{"formula": "bare (-111) surface of monoclinic ZrO2", "case": "surface Zr atom (bonded to 6 O, and to Si of the adsorbate; 0.9 Å below the adsorbate-free surface's top heavy atom) beside reacted Si2H6 (split into SiH3 (on O) and SiH3 (on Zr)), 0.75 nm⁻² coverage", "xc": "r2SCAN ΔSCF on r2SCAN+rVV10 geometries", "remark": "its lab check passed, but had no case like this; its calibration, in a metal, may not carry over; other products may be lower; less sure for a transition metal in a compound", "EB(Zr 3d5/2) (adsorbate-free surface E_vac = 0, calibrated to one experimental line) [eV]": 186.32}
{"formula": "gaseous tetramethoxozirconium (Zr(OMe)4)", "case": "Zr atom (bonded to 4 O), isolated molecular species", "xc": "HSE06 ΔSCF on r2SCAN+rVV10 geometries", "remark": "its lab check passed, but lacked some of these elements; its calibration, in a metal, may not carry over; less sure for a transition metal in a compound", "vacuum-referenced Zr 3d5/2 core-level binding energy calibrated against one experimental peak [eV]": 186.98}